O on N's site next to a vacancy of N in wurtzite GaN (P63mc) (in the lowest form on its migration path) was studied in HSE (remark: the pair may not be bound; a rival form or path lies close; not checked against measurements), where its relaxation volume (charge +2, Fermi level at the valence band top) equals 0.2 Å³ and its relaxation volume (charge +2, Fermi level at the conduction band bottom) equals 12.4 Å³.

Within r²SCAN, a pair made of Te at a substitutional site and a F interstitial (Te_Si–F_i) in silicon (Si) (charge-state-specific ground-state geometry) is found to have a relaxation volume (charge +1, Fermi level at the valence band top) of 22.3 Å³, a relaxation volume (charge +1, Fermi level at the conduction band bottom) of 19.4 Å³, a slope of the formation energy with tensile biaxial strain in the (001) plane (charge +1, Fermi level at the valence band top) of -170 meV/%, a slope of the formation energy with tensile strain under uniaxial stress along [110] (charge +1, Fermi level at the valence band top, minimum over orientations) of -83 meV/% and a slope of the formation energy with tensile strain under uniaxial stress along [110] (charge +1, Fermi level at the valence band top, maximum over orientations) of -77 meV/%.

Within HSE, a pair made of a B atom occupying a C lattice site and a C monovacancy (B_C–V_C) in 3C-silicon carbide (#216) (charge-state-specific ground-state geometry) (remark: not checked against measurements) is found to have a relaxation volume (charge 0) of 3.1 Å³, a slope of the formation energy with tensile biaxial strain in the (001) plane (charge 0, minimum over orientations) of -139 meV/%, a slope of the formation energy with tensile biaxial strain in the (001) plane (charge 0, maximum over orientations) of 97 meV/%, a slope of the formation energy with tensile strain under uniaxial stress along [110] (charge 0, minimum over orientations) of -79 meV/% and a slope of the formation energy with tensile strain under uniaxial stress along [110] (charge 0, maximum over orientations) of 62 meV/%.

A pair made of a Ge monovacancy and a H interstitial (V_Ge–H_i) in alpha-quartz germanium dioxide (#152) (charge-state-specific ground-state geometry) was studied in DD-r2SCAN (remark: not checked against measurements), where its relaxation volume (charge 0) equals -12.6 Å³.

Within HSE, a pair made of a Hf atom occupying an Al lattice site and an Al monovacancy (Hf_Al–V_Al) in aluminum nitride (AlN) (charge-state-specific ground-state geometry) (remark: not checked against measurements) is found to have a relaxation volume (charge 0) of 9.8 Å³, a slope of the formation energy with tensile biaxial strain in the (001) plane (charge 0) of -355 meV/%, a slope of the formation energy with tensile strain under uniaxial stress along [100] (charge 0, minimum over orientations) of -131 meV/% and a slope of the formation energy with tensile strain under uniaxial stress along [100] (charge 0, maximum over orientations) of -124 meV/%.

Zn at a substitutional site (Zn_Ag) in silver (Ag) was studied in r²SCAN (remark: the same calculation in PBEsol missed its lab check), where its relaxation volume equals -3.1 Å³, its slope of the formation energy with tensile biaxial strain in the (111) plane equals 22 meV/% and its slope of the formation energy with tensile strain under uniaxial stress along [100] equals 3 meV/%.

Within r²SCAN, a K interstitial (K_i) in quartz (silica) (#154) (charge-state-specific ground-state geometry) (remark: a doubtful state; depends on the cell's size; not checked against measurements) is found to have a relaxation volume (charge -1, Fermi level at the valence band top) of 56.1 Å³, a relaxation volume (charge -1, Fermi level at the conduction band bottom) of 41.2 Å³, a slope of the formation energy with tensile biaxial strain in the (001) plane (charge -1, Fermi level at the valence band top) of -277 meV/%, a slope of the formation energy with tensile strain under uniaxial stress along [100] (charge -1, Fermi level at the valence band top, minimum over orientations) of -172 meV/% and a slope of the formation energy with tensile strain under uniaxial stress along [100] (charge -1, Fermi level at the valence band top, maximum over orientations) of -64 meV/%.

Within GGA-PBEsol, interstitial Ag in monoclinic ZrO2 (P21/c) (in the lowest form on its migration path) (remark: a rival form or path lies close; not checked against measurements) is found to have a relaxation volume (charge +1, Fermi level at the valence band top) of 11.2 Å³ and a relaxation volume (charge +1, Fermi level at the conduction band bottom) of 12.1 Å³.

Interstitial C in β-Si3N4 (P63/m) (in its lowest form at each charge) was studied in r²SCAN (remark: not checked against measurements), where its relaxation volume (charge -2, Fermi level at the valence band top) equals 8.0 Å³, its relaxation volume (charge -2, Fermi level at the conduction band bottom) equals 3.4 Å³, its slope of the formation energy with tensile biaxial strain in the (001) plane (charge -2, Fermi level at the valence band top) equals -102 meV/%, its slope of the formation energy with tensile strain under uniaxial stress along [100] (charge -2, Fermi level at the valence band top, minimum over orientations) equals -179 meV/% and its slope of the formation energy with tensile strain under uniaxial stress along [100] (charge -2, Fermi level at the valence band top, maximum over orientations) equals 83 meV/%.

Within RPBE, Pt on Cu's site in Cu (Fm-3m) (remark: the same calculation in PBEsol missed its lab check) is found to have a relaxation volume of 4.3 Å³, a slope of the formation energy with tensile biaxial strain in the (111) plane of -43 meV/% and a slope of the formation energy with tensile strain under uniaxial stress along [100] of -6 meV/%.

Within HSE, F on O's site next to a vacancy of O in HfO2 (Pca21) (in its lowest form at each charge) (remark: not checked against measurements) is found to have a relaxation volume (charge +1, Fermi level at the valence band top) of -1.4 Å³, a relaxation volume (charge +1, Fermi level at the conduction band bottom) of 0.0 Å³, a slope of the formation energy with tensile biaxial strain in the (001) plane (charge +1, Fermi level at the valence band top) of 9 meV/% and a slope of the formation energy with tensile strain under uniaxial stress along [100] (charge +1, Fermi level at the valence band top) of -13 meV/%.

Interstitial Zr in alpha-Al2O3 (R-3c) (in the lowest form on its migration path) was studied in HSE (remark: a rival form or path lies close; not checked against measurements), where its relaxation volume (charge +2, Fermi level at the valence band top) equals 28.3 Å³ and its relaxation volume (charge +2, Fermi level at the conduction band bottom) equals 44.7 Å³.

A Ge-vacancy complex (Ge_Mo–V_Mo) in molybdenum (Mo) (in the lowest-energy configuration along its migration path) was studied in GGA-PBEsol (remark: this method missed its lab check), where its relaxation volume equals -7.3 Å³.

Within r²SCAN, F interstitial migration in orthorhombic titanium disilicide (TiSi2) (#70) (with a the shortest axis and c the longest, at the highest saddle for diffusion within the (010) plane, F next to 2 Ti and 2 Si, host Si displaced off the lattice sites) (remark: rough, from a coarse k-mesh) is found to have a relaxation volume of 14.4 Å³.

Within r²SCAN, Pt on Si's site in Pt2Si (I4/mmm) is found to have a relaxation volume (216-site supercell) of 7.8 Å³, a distance from the defect atom to the nearest Pt atom of 2.62 Å and a Bader charge of the Pt defect atom of -0.11 e.

Within r²SCAN, an O interstitial (O_i) in hexagonal Zr4Al3 (#191) is found to have a relaxation volume (189-site supercell) of 10.7 Å³ and a distance from the defect atom to the nearest Zr atom of 2.04 Å.